First-principles data

When a H interstitial (H_i) in o-hafnium(IV) oxide [Pca2_1] (M_tot = 1 μ_B at q = 0, M_tot = 0 μ_B at q = -1, metastable state at q = 0) is calculated with DD-r²SCAN + one-dimensional multiphonon theory with HSE06 coupling (remark: one charge is never the lowest (negative U); from an extrapolated curve; such values missed their lab check badly, and real capture can be far faster), the direct multiphonon capture cross-section at 300 K (electron capture at charge 0) is 7.9e-18 cm².
When As at the N position (AsN) in beta-trisilicon tetranitride (3-fold Si-coordinated N site, mean distance 1.74 Å, total magnetic moment 1 μB for q = -1 and 0 μB for q = -2, metastable configuration for q = -2) is calculated with HSE06 + one-dimensional multiphonon theory (remark: one charge is never the lowest (negative U); such values missed their lab check badly, and real capture can be far faster), the direct multiphonon capture cross-section at 300 K (electron capture at charge -1) is 4.6e-19 cm², the direct multiphonon capture cross-section at 150 K (electron capture at charge -1) is 1.2e-20 cm², the direct multiphonon capture cross-section at 450 K (electron capture at charge -1) is 3.1e-18 cm², the direct multiphonon capture coefficient at 300 K (electron capture at charge -1) is 6.3e-12 cm³/s and the activation energy of the capture cross-section near 300 K (electron capture at charge -1) is 0.13 eV.
When an Au interstitial (Au_i) in hexagonal gallium mononitride (M_tot = 0 μ_B at q = +1, M_tot = 1 μ_B at q = 0, metastable state at q = +1) is calculated with HSE06 + one-dimensional multiphonon theory (remark: one vibration describes it poorly; other routes probably dominate; such values missed their lab check badly, and real capture can be far faster), the direct multiphonon capture cross-section at 300 K (electron capture at charge +1) is 1.4e-15 cm², the direct multiphonon capture cross-section at 150 K (electron capture at charge +1) is 3.3e-17 cm², the direct multiphonon capture cross-section at 450 K (electron capture at charge +1) is 4.7e-15 cm², the direct multiphonon capture coefficient at 300 K (electron capture at charge +1) is 3.7e-08 cm³/s and the activation energy of the capture cross-section near 300 K (electron capture at charge +1) is 0.10 eV.
When the vacancy–F complex (VSi–FC) in 4H-carborundum (Si at the h site, C at the k site, total moment 2 μB for q = +1 and 1 μB for q = 0, metastable geometry for q = 0) is calculated with HSE06 + one-dimensional multiphonon theory (remark: the carrier changes its orbital on the way; from an extrapolated curve; other routes probably dominate; such values missed their lab check badly, and real capture can be far faster), the direct multiphonon capture cross-section at 300 K (electron capture at charge +1) is 3.4e-19 cm², the direct multiphonon capture cross-section at 150 K (electron capture at charge +1) is 3.1e-19 cm², the direct multiphonon capture cross-section at 450 K (electron capture at charge +1) is 6.4e-19 cm², the direct multiphonon capture coefficient at 300 K (electron capture at charge +1) is 6.6e-12 cm³/s and the activation energy of the capture cross-section near 300 K (electron capture at charge +1) is 0.03 eV.
We ran HSE06 + one-dimensional multiphonon theory on Sn on In's site next to a vacancy of O in InGaZnO4 [P2/m] (with its cations ordered, on the In site with 6 O neighbours at a mean 2.19 Å and the O site with 3 In + 1 Zn neighbours at a mean 2.12 Å, net spin 1 μB at charge +2 and 0 μB at charge +1) (remark: one charge is never the lowest (negative U); the pair isn't bound at some charges; from an extrapolated curve; near or past the s-wave limit, so it only shows fast capture; such values missed their lab check badly, and real capture can be far faster) and found that its direct multiphonon capture cross-section at 300 K (electron capture at charge +2) is 4.8e-12 cm², its direct multiphonon capture cross-section at 150 K (electron capture at charge +2) is 9.4e-12 cm², its direct multiphonon capture cross-section at 450 K (electron capture at charge +2) is 3.1e-12 cm², its direct multiphonon capture coefficient at 300 K (electron capture at charge +2) is 0.00011 cm³/s and its activation energy of the capture cross-section near 300 K (electron capture at charge +2) is -0.03 eV.